Simulation summary

According to HISS, interstitial H near the HfO₂/GaAs(001) interface, the GaAs being Ga-terminated (4.4 Å into the amorphous HfO2 from interface 2, the lower cation-terminated (001) face of GaAs against HfO2, bonded to 1 O at charge +1, bonded to 2 Hf at charge -1) (remark: one site in one model; shallow levels aren't counted; includes a wider rearrangement of the stack) has a q (E_VBM ≤ EF ≤ E_CBM, GaAs) of 1 e.